DFT results

CAN-SiO2 (350 K, 4 bar) by PBE-D3(BJ) => energy relative to quartz 10.4 kJ/mol per T